compound  symmetry  system  functional  c [Å]  D_calc [g/cc]  average distance from each atom to its closest neighbor [Å]  minimum first-shell distance around Zn [Å]  distance from zinc to the furthest atom in its first coordination sphere [Å]  strain perpendicular to the (10-10) plane [%]
ordered Cd0.5Zn0.5Se0.5Te0.5  R3m  biaxial ε∥ = -2.4%, (10-10) plane  LDA  20.54  6.046  2.525  2.492  2.560  2.578